r²SCAN ΔSCF on r²SCAN+rVV10 geometries run on am-SiO2 with a surface OH concentration of 4.1 per nm², C atom (in a molecule with no bond to the surface; bonded to 3 H and C; 2.9 Å above the adsorbate-free surface's top heavy atom) of intact adsorbed (3-aminopropyl)triethoxysilane, coverage 0.69 per nm² (remark: its lab check passed, but had no case like this; one small patch, and a learned potential made the glass; the surface is metastable, as it has a lower form) finished: EB(C 1s) (adsorbate-free surface E_vac = 0, calibrated to one experimental line) = 291.19 eV
r²SCAN ΔSCF on r²SCAN+rVV10 geometries run on bare Ru(0001), C atom (in C2H6Ga; bonded to 3 H and Ga; one of 2 alike) of the adsorbed product of the step GaMe3 → GaMe2* + Me*, coverage 0.99 per nm² (remark: its lab check passed, but had no case like this; the product may have lower forms) finished: C 1s BE (vs. EF, one-point calibration to experiment) = 283.04 eV